## La8Ge3AsTe4 (R-3m), neutral Te vacancy (site 2 of 2), 32-atom cell, from the pure elements
optPBE-vdW results
remark: doubtful: it includes the strain energy of another functional's geometry
E_form: 4.2 eV

## RuPt2CuAl8 (No. 89), neutral Pt vacancy (next to 8 Al and 2 Cu), 24-atom cell, chemical potentials of the pure elements
HSE06 results
remark: doubtful: it includes the strain energy of another functional's geometry
E_form: 2.9 eV

## Nb2VPd9 (No. 123), neutral Pd vacancy (site 3 of 4), 24-atom cell, chemical potentials of the pure elements
PBEsol results
remark: doubtful
E_form: 2.3 eV

## NaY2AgSe4 (No. 10), neutral Ag vacancy, 32-atom cell, chemical potentials of the pure elements
AM05 results
remark: doubtful: it includes the strain energy of another functional's geometry
E_form: 0.4 eV

## ordered Ga0.6Al0.4P0.4As0.6 (No. 8), neutral As vacancy (next to 3 Al and 1 Ga), 30-atom cell, chemical potentials of the pure elements
PBEsol results
remark: doubtful
E_form: 3.6 eV

## Cd8Se7Te (Pm), neutral Te-on-Se antisite (site 2 of 5), 32-atom cell, from the pure elements
SG4 results
remark: doubtful: it includes the strain energy of another functional's geometry
E_form: 0.4 eV

## Y3PtAl3Ge2 (No. 189), neutral Al-on-Ge antisite defect, 27-atom cell, chemical potentials of the pure elements
PBEsol results
E_form: 0.8 eV

## ordered Y3In0.75Al0.25 (No. 123), neutral In vacancy (site 1 of 2), 32-atom cell, chemical potentials of the pure elements
HSE06 results
remark: doubtful: it includes the strain energy of another functional's geometry
E_form: 4.1 eV

## Ir2HgO6 (No. 162), neutral Hg-on-Ir antisite defect, 27-atom cell, chemical potentials of the pure elements
LDA results
remark: doubtful: it includes the strain energy of another functional's geometry
E_form: 2.7 eV

## Ti3NbC2N2 (Cmmm), neutral Ti vacancy (next to 2 C and 4 N), 32-atom cell, from the pure elements
PBEsol results
E_form: 4.5 eV

## ordered Sn0.3Ge0.1Si0.6 (No. 8), neutral Si vacancy (site 2 of 6), 30-atom cell, chemical potentials of the pure elements
SevenNet-l3i5 (machine-learned potential) results
remark: doubtful: a label or description may not fit the structure that was computed
E_form: 0.8 eV

## BaPdAgSb2 (P4/nmm), neutral Sb-on-Ag antisite, 30-atom cell, from the pure elements
MACE-MPA-0 (machine-learned potential) results
E_form: 0.8 eV

## RuRhPt6 (P4/mmm), neutral Ru vacancy, 32-atom cell, from the pure elements
r2SCAN results
E_form: 0.3 eV

## BaBiBO4 (P-1), neutral O vacancy (site 1 of 3), 28-atom cell, from the pure elements
TM results
remark: doubtful: it includes the strain energy of another functional's geometry
E_form: 5.6 eV

## SrCa6Mg2 (No. 123), neutral Sr vacancy, 36-atom cell, chemical potentials of the pure elements
r2SCAN results
remark: doubtful
E_form: 2.2 eV

## TcBr3 (Pmmn), neutral Br vacancy (site 3 of 4), 32-atom cell, Br-rich
PET-OMat-S (machine-learned potential) results
remark: doubtful: it includes the strain energy of another functional's geometry
E_form: 2.2 eV